DFT results

* MoSeTe, two-dimensional crystal, in-plane uniaxial ε = +0.75%, ⊥ shortest lattice translation: HSE06@PBE computed lowest direct band-gap energy E_dir 1.693 eV
* GeSiN2O [Cm]: LDA computed lowest direct band-gap energy E_dir 3.379 eV
* Al3Ga3P5As [P3m1]: HSE06@PBE computed lowest direct band-gap energy E_dir 2.216 eV
* Ge3SiO8 [Cmmm], biaxially strained by +0.5% in the (100) plane: r²SCAN computed lowest direct band-gap energy E_dir 2.974 eV
* PbSiCTe [R3m]: HSE computed lowest direct band-gap energy E_dir 0.903 eV
* Ge3Si3N8 [R3], biaxially strained by -1.6% in the (0001) plane: HSE06@PBE computed lowest direct band-gap energy E_dir 5.036 eV
* Zn2Cd4S5Te [P3m1], at p = 0.5 GPa: PBE0+D4 computed lowest direct band-gap energy E_dir 1.784 eV
* AlInP2 [R3m], with the lattice vectors of GaAlP2: PBE+D3 computed lowest direct band-gap energy E_dir 2.245 eV; vs expt.: Al0.5In0.5P (alloy, F-43m): smallest direct gap 2.61 eV (film, 6e+17 carriers per cm³, p-type cladding layer in laser structure, photoreflectance)